Simulation summary

AlAs (110) [F4̄3m] deposited on Tl₂PtCl₆ (110) [Fm3̄m] / r²SCAN+rVV10 / W_sep 0.601 J/m² / minimum interfacial distance 2.24 Å / interface dipole potential step ΔV -0.571 eV
Cmcm InPO4(010) on P63/m Ca5P3O12F(11-20) / r²SCAN+rVV10 / W_sep 1.27 J/m² / minimum interfacial distance 2.01 Å / interface dipole potential step ΔV 2.19 eV
rock salt-structured LiF (001)/Pt (111) interface / r²SCAN+rVV10 (remark: this method failed a lab check: a work of adhesion's change between two substrates) / W_sep 0.460 J/m² / adhesion work (no more than twice the surface energy of the metal) 0.459 J/m² / θ_c 141 °
P4/mmm BaNb4O6(001) on Pmmn Cu3Al(021) / r²SCAN+rVV10 / W_sep 1.48 J/m² / minimum interfacial distance 2.01 Å / contact potential difference -1.65 eV
I41/amd Sn(100) on P6/mmm NdGa2(10-11), fit 2 / r²SCAN+rVV10 / W_sep 1.39 J/m² / minimum interfacial distance 2.74 Å / contact potential difference 0.237 eV
Fm-3m TiC(100) on I4/m Ta4N5(001) / r²SCAN+rVV10 / W_sep 4.29 J/m² / minimum interfacial distance 2.10 Å / contact potential difference 1.79 eV
C2/m CuAl(001) on Pm-3m KMnF3(100) / r²SCAN+rVV10 (remark: this method failed a lab check: work of separation) / W_sep 1.06 J/m²
InSe (0001) [P6̄m2] deposited on BaSnO₃ (100) [Pm3̄m] / r²SCAN+rVV10 / W_sep 0.360 J/m² / minimum interfacial distance 3.05 Å / interface dipole potential step ΔV -0.375 eV
In₂Ge₂O₇ (110) [C2/m] deposited on Y₂Si₂O₇ (110) [C2/m] / r²SCAN+rVV10 / W_sep 2.40 J/m² / minimum interfacial distance 2.20 Å / interface dipole potential step ΔV 1.43 eV
P63/mmc BN(0001) on P312 SrGeTeO6(11-22), fit 2 / r²SCAN+rVV10 / W_sep 0.269 J/m² / minimum interfacial distance 2.47 Å / interface dipole potential step ΔV -0.243 eV
I4/mmm Ba2SnO4(001) on Pm-3m BaZrO3(100) / r²SCAN+rVV10 / W_sep 2.67 J/m² / minimum interfacial distance 2.09 Å / interface dipole potential step ΔV -1.56 eV
GaSb (110) [F4̄3m] deposited on CdF₂ (110) [Fm3̄m] / r²SCAN+rVV10 / W_sep 0.716 J/m² / minimum interfacial distance 1.87 Å / interface dipole potential step ΔV 0.738 eV
F-43m InP(110) on P-4m2 AlInP2(100) [zincblende (110)] / r²SCAN+rVV10 / W_sep 2.00 J/m² / minimum interfacial distance 2.36 Å / interface dipole potential step ΔV -0.181 eV
Co₂Al₉ (001) [P2₁/c] deposited on WSi₂ (001) [I4/mmm] / r²SCAN+rVV10 / W_sep 3.25 J/m² / minimum interfacial distance 2.09 Å / contact potential difference -0.211 eV
VNi₃ (101) [I4/mmm] deposited on RhTe (101̄1) [P6₃/mmc] / r²SCAN+rVV10 / W_sep 3.72 J/m² / minimum interfacial distance 2.34 Å / contact potential difference 0.273 eV
Pt (110) [Fm3̄m] deposited on Mo₂N (100) [I4₁/amd], fit 2 / r²SCAN+rVV10 / W_sep 4.28 J/m² / minimum interfacial distance 2.49 Å / contact potential difference 1.39 eV
Ta (100) [Im3̄m] deposited on GaN (101̄0) [P6₃mc] / r²SCAN+rVV10 (remark: this method failed a lab check: work of separation) / W_sep 3.02 J/m²
AlInAs₂ (100) [P4̄m2] [zincblende (110)] deposited on SrO₂ (001) [I4/mmm] / r²SCAN+rVV10 / W_sep 1.40 J/m² / minimum interfacial distance 1.67 Å / interface dipole potential step ΔV 0.185 eV
Pm-3m ErMg(110) on Im-3m W(110) / r²SCAN+rVV10 / W_sep 3.39 J/m² / minimum interfacial distance 2.77 Å / contact potential difference -1.10 eV
Mo₂C (010) [Pbcn] deposited on LaZn₅ (112̄1) [P6/mmm] / r²SCAN+rVV10 / W_sep 3.46 J/m² / minimum interfacial distance 2.02 Å
PbTi₃O₇ (100) [P2₁/m] deposited on Si₃N₄ (101̄0) [P31c] / r²SCAN+rVV10 / W_sep 2.23 J/m² / minimum interfacial distance 1.64 Å / interface dipole potential step ΔV -1.29 eV
Cmcm InPO4(011) on F-43m ZnS(100) / r²SCAN+rVV10 / W_sep 1.28 J/m² / minimum interfacial distance 1.95 Å / interface dipole potential step ΔV -0.485 eV
MnTe (0001) [P6₃/mmc] deposited on AlAs (111)A [F4̄3m] / r²SCAN+rVV10 / W_sep 1.27 J/m² / minimum interfacial distance 2.55 Å / interface dipole potential step ΔV 0.906 eV
P4/mmm Ba2Nb5O9(001) on I4/mmm K2MgH4(001), fit 2 / r²SCAN+rVV10 (remark: this method failed a lab check: work of separation) / W_sep 0.528 J/m²